{"formula": "monoclinic magnesium zinc oxide Mg4ZnO5", "sg": "C2/m", "case": "T = 300 K", "xc": "r2SCAN", "frequency ω at which the normalized cumulative κL of 100 nm grains reaches 50% [1/cm]": 226, "frequency ω at which the normalized cumulative κL of 100 nm grains reaches 90% [1/cm]": 437}
{"formula": "orthorhombic Ba(SCN)Cl·H2O", "sg": "Pnma", "xc": "r²SCAN+rVV10", "mean force-constant self-term for Cl [N/m]": 46}
{"formula": "monoclinic RbSbO2", "sg": "C2/c", "case": "T = 300 K", "xc": "r2SCAN", "third-order force as a percentage of the second-order force for classical thermal displacements": 18, "percentage contribution of four-phonon processes to the scattering of heat-carrying phonons": 19, "coherences' conductivity κC as a percentage of total lattice thermal conductivity": 9}
{"formula": "monoclinic In3AsTe3", "sg": "Cm", "case": "T = 300 K", "xc": "r²SCAN+rVV10", "median free path ℓ of the phonons that carry heat [nm]": 24, "median velocity of the phonons responsible for heat conduction [km/s]": 1.3, "median phonon lifetime (heat-carrying modes) [ps]": 20}
{"formula": "orthorhombic intermetallic FeNi3", "sg": "Pmmn", "xc": "PBEsol", "a-axis resistivity at 300 K [uOhm cm]": 3.3, "ρ (I ∥ b) at 300 K [uOhm cm]": 2.5, "resistivity parallel to c at 300 K [uOhm cm]": 2.5}
{"formula": "orthorhombic BaCaMgAsP", "sg": "Cmc21", "xc": "r²SCAN+rVV10 and r²SCAN", "αe": 0.989, "conduction-band polaron binding energy [meV]": 28, "electron-polaron mass m_pol [m_0]": 0.44, "dimensionless Fröhlich hole–phonon coupling constant": 1.07, "hole polaron stabilization energy [meV]": 31, "hole polaron effective mass [m_0]": 0.55}
{"formula": "tetragonal bismuthyl chloride", "xc": "r²SCAN+rVV10 and r²SCAN", "frequency of the most intense IR-active phonon [1/cm]": 291, "intensity of the strongest infrared line [km/mol]": 1102, "total infrared intensity [km/mol]": 2249, "max. polar LO freq. [1/cm]": 542}
{"formula": "SrZnSbF", "sg": "P4/nmm", "case": "holes", "xc": "r²SCAN + spin-orbit coupling", "remark": "The undoped crystal's own electrons and holes change the coefficient by 10 μV/K or more up to 10¹⁹ per cm³ at 300 K, up to 10²⁰ at 600 K and up to 10²⁰ at 900 K, and the second set's often at heavier doping and lower temperature too. Those values, of which some even have their sign reversed, hang on the gap, and on giving electrons and holes the same relaxation time. r2SCAN usually makes a gap too narrow. HSE06 gives these bands a gap of 0.35 eV", "thermopower S with 1e+18 carriers/cm³ at 900 K [uV/K]": -16, "thermopower S with 1e+19 carriers/cm³ at 900 K [uV/K]": -5, "thermopower S with 1e+20 carriers/cm³ at 900 K [uV/K]": 91, "thermopower S with 1e+21 carriers/cm³ at 900 K [uV/K]": 106}
{"formula": "monoclinic SbTeSe", "sg": "C2/m", "case": "electron transport", "xc": "r²SCAN + spin-orbit coupling", "remark": "The undoped crystal's own electrons and holes change the coefficient by 10 μV/K or more up to 10¹⁹ per cm³ at 300 K, up to 10²⁰ at 600 K and up to 10²⁰ at 900 K, and the second set's often at heavier doping and lower temperature too. Those values, of which some even have their sign reversed, hang on the overlap, and on giving electrons and holes the same relaxation time. r2SCAN can close a real gap. HSE06 gives these bands a gap of 0.21 eV", "maximum power factor divided by relaxation time at 600 K with a Seebeck coefficient magnitude of at least 100 μV/K [×10¹⁰ W/(m K² s)]": 33}
{"formula": "VFe4AlSi2", "sg": "R-3m", "case": "at 300 K", "xc": "r2SCAN", "phonon thermal conductivity in the a direction inside one 100 nm grain [W m⁻¹ K⁻¹]": 34, "intragrain lattice thermal conductivity along b for a grain size of 100 nm [W m⁻¹ K⁻¹]": 34, "κL along c in a single 100 nm grain [W m⁻¹ K⁻¹]": 31}
{"formula": "tetragonal aluminium sulphide (Al2S3)", "sg": "I41/amd", "case": "electron transport", "xc": "HSE06 + spin-orbit coupling", "thermopower S with 1e+18 carriers/cm³ at 900 K [uV/K]": -591, "thermopower S with 1e+19 carriers/cm³ at 900 K [uV/K]": -395, "thermopower S with 1e+20 carriers/cm³ at 900 K [uV/K]": -212, "thermopower S with 1e+21 carriers/cm³ at 900 K [uV/K]": -72}
{"formula": "YInO3", "sg": "P63cm", "xc": "r2SCAN", "frequency of the most intense IR-active phonon [1/cm]": 286, "intensity of the strongest infrared line [km/mol]": 1667, "total infrared intensity [km/mol]": 3574, "max. polar LO freq. [1/cm]": 650}
{"formula": "wurtzite BeS", "sg": "P63mc", "xc": "r2SCAN", "highest linear electro-optical (Pockels) coefficient [pm/V]": 0.46, "largest product of the cubed refractive index and the Pockels coefficient [pm/V]": 5.11, "maximum electro-optic figure of merit n³r/ε (ε along the field) [pm/V]": 0.70}
{"formula": "tetragonal potassium thallium chloride KTlCl4", "sg": "I41/a", "xc": "r²SCAN+rVV10 and r²SCAN", "αe": 5.41, "conduction-band polaron binding energy [meV]": 94, "electron-polaron mass m_pol [m_0]": 3.4, "dimensionless Fröhlich hole–phonon coupling constant": 14.7, "average LO phonon energy [meV]": 16}
{"formula": "Sr3VO6", "sg": "Cmc21", "xc": "r2SCAN", "remark": "without LO-TO splitting", "highest phonon wavenumber at q = 0 (without LO–TO splitting) [1/cm]": 850}
{"formula": "orthorhombic La5B4N9", "sg": "Pbcm", "xc": "r²SCAN + spin-orbit coupling", "intrinsic conductivity per unit relaxation time (σ/τ) at T = 900 K [×10¹⁸ per Ω m s]": 0.00044}